DFT results

hydroxylated w-ZnO(101̄0) with terminal OH, bridging OH and H₂O coverages of 3.0, 3.0 and 3.0 nm⁻² respectively, band of the bend of OH bonded to three Zn (the higher in wavenumber of 2 such; 4 modes per cell), supercell cross-section 1.3 nm²; r2SCAN+rVV10 (remark: not checked against measurements); IR intensity per cell with the field normal to the surface 8.7 km/mol
α-cristobalite SiO₂(101) slab bearing 4.9 single silanols (≡Si-OH) per square nanometer of surface, band of the scissor of SiH2 bonded to two O (one mode per cell) at the reacting site after the step O-SiH3* + H2O → O-SiH2(OH)* + H2 (earlier: SiH3(NiPr2) binds at O-H and loses NiPr2 as HNiPr2), supercell cross-section 1.6 nm²; r2SCAN+rVV10 (remark: not checked against measurements; the product may have lower forms); IR intensity per cell with the field normal to the surface 56 km/mol
clean AlN(10-10), band of the rock of NH2 bonded to Al and N (mixed with the twist of NH2 bonded to Al and N; one mode per cell) at the reacting site after the step N2H4(g) → N2H3* + H* (at two bonded surface atoms (bare Al and bare N)), supercell cross-section 1.2 nm²; r2SCAN+rVV10 (remark: not checked against measurements; the product may have lower forms); IR intensity per cell with the field normal to the surface 0.1 km/mol
Si(110) with an adlayer of Cl, band of the Si-Cl stretch of Cl bonded to Si (one mode per cell) at the reacting site before the step SiCl2(g) + Cl* → SiCl3* (at a surface Si atom), supercell cross-section 1.3 nm²; rev-vdW-DF2 (remark: not checked against measurements); IR intensity per cell with the field normal to the surface 6.1 km/mol
(0001) surface of β-Si₃N₄ bearing 6.0 NH₂ and 6.0 NH per square nanometer, band of the symmetric C-H stretch of CH3 bonded to N (mixed with the C-H stretch of CH3 bonded to N; 2 modes per cell) at the reacting site after the step N-H* + HfCp(NMe2)3 → N-Hf(C5H5)(NMe2)2* + HNMe2, supercell cross-section 1.5 nm²; rev-vdW-DF2 (remark: not checked against measurements; the product may have lower forms); IR intensity per cell with the field normal to the surface 100 km/mol
hydroxylated m-HfO₂(1̄11) with 2.3 terminal and 2.3 bridging OH groups per nm², band of the bend of OH bonded to two Hf (the highest in wavenumber of 5 such; one mode per cell) at the reacting site after the step O-HfCl3* + H2O → O-HfCl2(OH)* + HCl (earlier: HfCl4 binds at O-H and loses Cl as HCl), supercell cross-section 1.3 nm²; r2SCAN+rVV10 (remark: not checked against measurements; the product may have lower forms); IR intensity per cell with the field normal to the surface 56 km/mol
Ge(100)-(2×1), with one H on each dimer atom, band of the rock of CH3 bonded to C (mixed with the skeletal bend at N bonded to two C and Hf; skeletal bend at Hf bonded to Ge and three N; the 4th highest in wavenumber of 4 such; 2 modes per cell) at the reacting site after the step Ge-H* + Hf(NEtMe)4 → Ge-Hf(NEtMe)3* + HNEtMe, 1.3 nm² cell; rev-vdW-DF2 (remark: not checked against measurements; the product may have lower forms); IR intensity per cell with the field normal to the surface 1.2 km/mol
hydroxylated bixbyite In₂O₃(111) surface with 3.4 bridging OH/nm², band of the O-H stretch of OH bonded to Hf and In (one mode per cell) at the reacting site after the step O-H* + HfCl4 → O-HfCl3* + HCl, supercell cross-section 1.8 nm²; PBEsol (remark: not checked against measurements; the product may have lower forms); IR intensity per cell with the field normal to the surface 0.5 km/mol
hydroxylated α-Al2O3(0001), with 15.3 bridging OH per nm², band of the antisymmetric Si-Cl stretch of Cl bonded to Si (mixed with the skeletal bend at Si bonded to three Cl and O; 2 modes per cell) at the reacting site after the step O-H* + SiCl4 → O-SiCl3* + HCl, 1.4 nm² cell; PBEsol (remark: not checked against measurements; the product may have lower forms; less sure, as it couples to atoms that were held); IR intensity per cell with the field normal to the surface 3.9 km/mol